Simulation summary

[HSE06 ΔSCF on r2SCAN geometries] amorphous InGaZnO4, O atom (neighbours Ga at 1.88 Å (which has 4 O), Ga at 1.95 Å (5 O), Zn at 2.03 Å (4 O), In at 2.14 Å (5 O)), quenched, defect-free, sample ID 8 (remark: not checked against measurements; a learned potential made the glass): O 1s core-level binding energy shift relative to the O average in the defect-free film = 1.12 eV